{"compound": "AlN (aluminium nitride)", "space_group": "P63mc", "system": "wurtzite-type, compressed along [2-1-10] with transverse and shear stresses relaxed to zero", "method": "r2SCAN meta-GGA", "remark": "past the first instability in r2SCAN", "E_strain at 16% compressive strain [meV atom⁻¹]": 412.4, "E_strain at 18% compressive strain [meV atom⁻¹]": 548.7, "E_strain at 20% compressive strain [meV atom⁻¹]": 713.2, "E_strain at 22% compressive strain [meV atom⁻¹]": 910.9, "E_strain at 24% compressive strain [meV atom⁻¹]": 1146.7, "E_strain at 26% compressive strain [meV atom⁻¹]": 1427.1}
{"compound": "TaN (tantalum(III) nitride)", "space_group": "P-6m2", "system": "WC structure, sheared on the (10-11) plane in the [-12-10] direction, all other stresses zero", "method": "r2SCAN meta-GGA", "E_strain at shear strain γ = 21% [meV atom⁻¹]": 291.7}
{"compound": "Ta", "space_group": "Im-3m", "system": "in shear on (112) along [11-1], other stresses relaxed", "method": "r2SCAN meta-GGA", "E_strain at shear strain γ = 11.4% [meV atom⁻¹]": 39.0, "E_strain at shear strain γ = 12.2% [meV atom⁻¹]": 43.7, "E_strain at shear strain γ = 14% [meV atom⁻¹]": 53.7, "E_strain at shear strain γ = 17.5% [meV atom⁻¹]": 80.4, "E_strain at shear strain γ = 21% [meV atom⁻¹]": 116.9, "E_strain at shear strain γ = 24.5% [meV atom⁻¹]": 161.4}
{"compound": "W (wolfram)", "space_group": "Im-3m", "system": "(110)[001] shear loading, all other σij = 0", "method": "r2SCAN meta-GGA", "E_strain at shear strain γ = 21% [meV atom⁻¹]": 294.7, "E_strain at shear strain γ = 24.5% [meV atom⁻¹]": 388.6, "E_strain at shear strain γ = 28% [meV atom⁻¹]": 490.8, "E_strain at shear strain γ = 31.5% [meV atom⁻¹]": 597.1, "E_strain at shear strain γ = 35% [meV atom⁻¹]": 704.1, "E_strain at shear strain γ = 38.5% [meV atom⁻¹]": 804.9}